Ag4S3O3 in P1 | TM (remark: doubtful: it includes the strain energy of another functional's geometry) | enthalpy of mixing ΔH_mix from the Fdd2 end members Ag2O3 and Ag2S3 50.38 meV atom⁻¹